According to rVV10, orthorhombic Ni2CuAgC8N8 (Amm2) has a maximum local spin moment of 0.638 μB.

At the HSE06 level, rhombohedral Ag3TeSe3Br (R3m) shows a V/N of 29.3 Å³/atom.

At the PBEsol+DMFT level, tetragonal Rh2PdZn3 (P4/mmm) shows a highest long-lived on-site d-electron moment in the paramagnetic (PM) phase of 0.071 μB, a largest equal-time local magnetic moment of any d shell of 1.042 μB and a quasiparticle mass renormalisation of 1.128.

At the GFN1-xTB (tight binding) level, Al4PAs2Sb (P-42m) shows a shear modulus (VRH average) of 22.72 GPa, a Hill Young's modulus E_H of 61.56 GPa, a C11 of 93.80 GPa, a C12 of 57.98 GPa, a C13 of 59.15 GPa and a C33 of 96.04 GPa.

At the SevenNet-l3i5+D3(BJ) (machine-learned potential) level, monoclinic AgGeNS (C2/c) shows a highest Γ-point phonon frequency of the simulation cell of 856.6 cm-1.

At the PBEsol level, tetragonal Sc2AsN (P4/mmm) (remark: without LO-TO splitting) shows a top zone-centre optical mode of 398 cm-1.

According to PET-OMat-S (machine-learned potential), cubic VIrSi (F-43m) has a ΔE_f of -0.60 eV atom⁻¹.

At the r²SCAN level, trigonal PbRuTeO6 (P312) (biaxial ε_∥ = +1%, (0001) plane) (remark: without LO-TO splitting) shows a top zone-centre optical mode of 649 cm-1.